## (0001) face of wurtzite-structure ZnO after hydroxylation, carrying 5.6 OH bridges per nm², surface Zn atom (bonded to 4 O; 1.3 Å below the adsorbate-free surface's top heavy atom; one of 2 alike) beside intact adsorbed NH3, coverage 0.92 per nm²
PBEsol ΔSCF on r2SCAN+rVV10 geometries results
remark: the slab has an unscreened polarization field; the slab's own field lowers the top's lines by roughly 0.2 eV against the substrate's; its calibration, in a metal, may not carry over; a bond of the surface opens
Zn 2p3/2 binding energy (referenced to the vacuum level of the adsorbate-free surface, calibrated to one measured line): 1024.44 eV